First-principles data

Task: estimate the r2SCAN + Boltzmann transport with a constant relaxation time result for Pd5SnP in P4/mmm (r2SCAN structure) (remark: this method missed its lab check on Hall coefficients for a constant mean free path; the mean Hall coefficient's sign depends on the scattering that is assumed).
Answer: initial slope dρ_H/dB of the ordinary Hall resistivity for B ∥ a at 295 K (negative if electron-like) 1.92 ×10⁻¹⁰ m³/C, low-field ordinary Hall coefficient RH at 295 K for B ∥ c -1.02 ×10⁻¹⁰ m³/C and directional mean of the ordinary Hall coefficient for ωcτ ≪ 1 at 295 K (RH < 0 for electrons) 0.936 ×10⁻¹⁰ m³/C

Q: What does r2SCAN+rVV10 give for tetragonal (P42/nmc) ZrO2 doped with Nb on 12.5% of the cation sites and charge-compensating vacancies on 3.12% of the cation sites (zero stress, one Zr27Nb4O64 special quasirandom structure (SQS)) (remark: this method missed its lab check; the tetragonal cell is distorted, and is tetragonal only on average)?
A: The average low-frequency dielectric constant at constant strain is 47.7, the lowest eigenvalue of the clamped static dielectric tensor is 20.3, the intermediate principal clamped static permittivity ε^S is 60.1 and the highest principal static relative permittivity at constant strain is 62.6.

Task: estimate the r2SCAN+rVV10//rev-vdW-DF2 result for cyclo[CH(SiCl2)CHCHCHCH]* -> (Cp)* + SiCl2* on Si-terminated NbSi2(10-12) (remark: not checked against measurements).
Answer: reaction energy relative to isolated adsorbed species, without coadsorbate interactions 0.25 eV

Task: estimate the r2SCAN+rVV10 result for rock-salt MgO with 2 Be for Mg in 16 formula units (one quasi-random cell, (001) film clamped to the lattice of VN, space group P1, pseudocubic axes a ≤ b) (remark: this method missed its lab check; r2SCAN+rVV10 missed a lab check of how strain shifts anatase's soft mode).
Answer: soft-mode frequency ωs in the a direction 496 cm⁻¹, ω_soft (E ∥ b) 500 cm⁻¹, soft-mode frequency (E ∥ c) 384 cm⁻¹, soft-mode fraction of the ionic dielectric constant along a 0.09, fractional soft-mode contribution to ε_ion along b 0.12 and relative weight of the soft mode in the phonon part of the permittivity (E ∥ c) 0.12

Task: estimate the r2SCAN with semicore states result for an O atom (bonded to 2 In, 1 Ga and 1 Zn at 1.85 to 2.32 Å) in low-density amorphous InGaZnO4 (5.53 g/cm³) (pristine structure from quench run 5) (remark: such values missed their lab check; a learned potential made the glass; the sign means little, as η is near 1).
Answer: C_Q(¹⁷O) 2.34 MHz

Q: What does ωB97X-D3(BJ) give for gaseous PH2(NMe2) (name: (dimethylamino)phosphine)?
A: The Hirshfeld charge of the phosphorus atom is 0.10 e, the Hirshfeld charge of the least positive terminal H on the central P is -0.03 e, the highest Hirshfeld (stockholder) charge on a single-atom hydrogen ligand of the phosphorus center is -0.01 e and the Hirshfeld partial charge of the N(CH3)2 ligand is -0.07 e.

Task: estimate the a collision-limit estimate on CCSD(T)//PBE0-D3(BJ) with Lindemann falloff result for the gas-phase reaction MoOCl4 → MoOCl3 + Cl (remark: not checked against measurements).
Answer: log10 of an upper bound on the rate constant in s⁻¹ at 300 °C, in 100 Pa of N2 -1.6

Q: What does r2SCAN+rVV10 give for lone strontium adatom on suspended monolayer 1H-MoS2 with one Mo vacancy and its entire first S coordination shell of six atoms also vacant (relaxed adsorption geometry)?
A: The Sr Bader charge is 1.51 e, the atomic moment of strontium by Hirshfeld analysis is 0.04 μ_B, the total magnetisation is 4 μ_B, the closest Sr–S distance is 3.17 angstrom and the closest Sr–Mo distance is 3.61 angstrom.

Q: What does HSE give for a Si-for-N substitution (Si_N) in wurtzite AlN in P6_3mc (lowest-energy structure taken separately for each charge) (remark: not checked against measurements)?
A: The relaxation volume in charge state 0 is 18.0 Å^3, the slope of the defect formation energy versus biaxial strain in the (001) plane (tensile positive) for charge state 0 is -320 meV/%, the minimum ∂E_form/∂ε over orientations, uniaxial tension along [100] with lateral relaxation, charge state 0 is -153 meV/% and the dE_f/dε for uniaxial stress ∥ [100] (ε > 0 in tension, q = 0, max. over orientations) is -94 meV/%.

Q: What does rev-vdW-DF2 on r2SCAN+rVV10 geometries give for the reaction Si-N + NH3 → Si-NH2 + H-N of one molecule with one Si-N bond in amorphous SiOCN (hydrogen content 11 at.%, cell composition Si40O40N18C10H14) (for one 1.8 Å Si–N bond chosen for a low-energy transition state, attacked Si bonded to 1 O, 2 N and 1 C, leaving N bonded to 3 Si at 111° and 131° to that bond) (remark: the same calculation in r2SCAN+rVV10 missed its lab check on reaction energies; the glass is a bond-switching model)?
A: The energy of the product minus that of the free molecule plus the empty glass is -0.40 eV.

Task: estimate the r2SCAN on r2SCAN+rVV10 geometries result for a Cl atom (bonded to 3 Mo of the surface) of reacted SiMe3Cl (split into C3H9Si (on Mo) and Cl (on Mo)) on clean Mo(110) surface (surface concentration Γ = 0.89 nm⁻²) (remark: other products may be lower).
Answer: Bader atomic charge q(Cl) in the electronic ground state -0.67 e, final-state Bader charge of Cl, including the core-hole charge -0.13 e and adsorbate Bader electron gain in the core-hole state (overstates charge transfer) 0.51

Task: estimate the rev-vdW-DF2 result for an ordered monolayer of the thiol C10H5F17S (R-SH → RS* + H*, R = 1H,1H,2H,2H-perfluorodecyl, H* on a surface anion) on TiO2 (anatase, (101) surface, no adsorbates) (2-molecule cell, 3.45 molecules/nm²) (remark: this kind of calculation missed its lab check; such tilts were far too large; protons moved, so the layer isn't quite the equation's product).
Answer: mean tilt angle θ of the tails relative to the surface normal 28.5 deg

Task: estimate the DD-PBE0 result for a substitutional fluorine impurity (F_O) in an amorphous oxide of Ga and Zn in the atomic ratio 2:1 (O site originally coordinated by three Ga atoms at 1.84, 1.86 and 1.87 Å) (remark: a learned potential made the glass; not checked against measurements; one site in one model; the ion has left its site, so it's more like an interstitial near a neutral vacancy).
Answer: (-/+) thermodynamic transition level below the conduction band edge 0.46 eV

Task: estimate the PW6B95-D3(BJ)//ωB97X-D3(BJ) result for the entrance-channel complex of the gas-phase HfI4 + HOSiH2OSiH2OH → Hf(OSiH2OSiH2OH)I3 + HI reaction (singlet; second reactant: a molecular model of a pair of neighbouring silanols; surface modeled: silica) (remark: not checked against measurements).
Answer: H − H(separated reactants) at 298 K -119.7 kJ mol⁻¹

Q: What does GGA-PBEsol give for Mo_3/θ-TaN(0001) with 1 ML NH occupying the next N sites (prior to any reaction with the substrate) (remark: the same calculation in r2SCAN+rVV10 missed its lab check; rests on an intact structure that is metastable against reacting with the surface; an idealized termination)?
A: The energy of the heaped or upright form less the flat-lying form is -2.52 eV.

Q: What does r²SCAN give for a Zn atom (bonded to 5 O; 3.85 Å from the defect) at an O vacancy (charge +2; the missing O was bonded to 3 Ga; nearest metals Ga at 2.3 Å, Ga at 2.3 Å, Ga at 2.6 Å, Ga at 2.8 Å and Ga at 3.5 Å) in amorphous Ga-Zn oxide (Ga:Zn = 5:1) (remark: such values missed their lab check; a learned potential made the glass)?
A: The ⁶⁷Zn quadrupole coupling constant (C_Q) is -14.2 MHz and the quadrupolar asymmetry parameter ηQ is 0.36.

Task: estimate the DLPNO-CCSD(T)/CBS//B3LYP-D4 plus ωB97M-V/SMD solvation with no outer waters and a literature proton hydration energy result for the acid dissociation [MoOF3(OH)(H2O)] ⇌ [MoO2F3(H2O)]⁻ + H⁺ in water (remark: the same calculation in ωB97M-V/SMD missed its lab check; the method's mean absolute error on like measurements is 4.4 log units).
Answer: ionisation constant pKa at 25 °C -10.5

Task: estimate the optB88-vdW//r2SCAN+rVV10 result for the reaction Hf(NMe2)4 → C8H23HfN4* + H* (by C-H scission; Hf(NMe2)4 = tetrakis(dimethylamido)hafnium) at a full inhibitor layer of 2,2,6,6-tetramethyl-3,5-heptanedione (enol) (bound by Hthd → C11H19O2* + ½ H2; 1.9 per nm²), less one molecule per cell, on clean Ru(0001) surface (1.57 nm² supercell) (remark: not checked against measurements).
Answer: ΔE‡ relative to the separated reactants -0.93 eV, energy barrier with respect to the adsorbed state 0.46 eV, increase in TS energy caused by the inhibitor, relative to the uninhibited surface, each at its best site 1.80 eV and final-state energy with products adsorbed, relative to reactants at infinite separation -1.32 eV

Q: What does a collision-limit estimate on ωB97M-V//PBE0-D3(BJ) give for the gas-phase reaction Zn(SiMe3)Cl → ZnCl + SiMe3 (remark: not checked against measurements)?
A: The upper-bound log10 k(p→∞) at 200 °C, with k in s⁻¹ is -15.5, the upper-bound log10 k(p→∞) at 300 °C, with k in s⁻¹ is -9.6 and the upper-bound log10 k(p→∞) at 400 °C, with k in s⁻¹ is -5.4.

Q: What does DD-PBE0 on HSE06 geometries give for the Ge-Co pair (Ge_Si–Co_i) in diamond cubic Si (charge +1, spin 1, about C2v symmetry, nucleus: Si with 4 Si at 2.35 to 2.36 Å, 4.52 Å from the atom with the most spin, mean of 4 alike)?
A: The spin-up minus spin-down electron count in the atom's Voronoi cell is 0.010 electrons.

Task: estimate the RPBE//r2SCAN+rVV10 result for the ligand transfer F* + BBr3 → Br* + BFBr2, which hands Br to a top Al atom (originally bonded to 5 F) on α-AlF3(01-12) at the pentacoordinated surface site (1.92 nm² surface cell) (remark: not checked against measurements; the ligand ends on another atom).
Answer: ΔE (separated reactants → separated products) -0.14 eV and energy of the desorbed gaseous product relative to its adsorbed state -0.18 eV

Q: What does scalar-relativistic MP2 give for an isolated neutral Li–Ru atom pair (lowest-lying state found, measured from the free-atom dissociation limit) (remark: not checked against measurements)?
A: The interaction energy at a separation of 0.35 Å is 802.5 eV, the interaction energy at a separation of 0.4 Å is 565.1 eV, the interaction energy at a separation of 0.45 Å is 405.3 eV, the interaction energy at a separation of 0.5 Å is 296.4 eV, the interaction energy at a separation of 0.6 Å is 167.5 eV and the interaction energy at a separation of 0.7 Å is 99.91 eV.

Task: estimate the RPBE//rev-vdW-DF2 result for monoclinic Mo1 P4 in C2/c (remark: not checked against measurements).
Answer: formation energy from the elements (from solid Mo and black phosphorus) -0.3 eV per atom

Task: estimate the RPBE//r2SCAN+rVV10 result for the reaction H* + H* → H2(g) (recombinative desorption) at two bonded surface atoms (Ga-H and N-H) on otherwise clean GaN(10-10), with one In atom in the nearest like top site that isn't bonded to the site (1.32 nm² cell) (remark: r2SCAN+rVV10 missed its lab check on barriers).
Answer: activation energy 2.40 eV and Eb,rev referenced to the adsorbed products 0.79 eV